W4Ta2C3N3 (Cm, No. 8) by SCAN → average DOS within approximately ±0.4 eV of the Fermi level 0.164 states/eV per atom
Ga3AlAs4 (Pm-3m, No. 221) by PBEsol (remark: doubtful) → average DOS within approximately ±0.4 eV of the Fermi level 0.495 states/eV per atom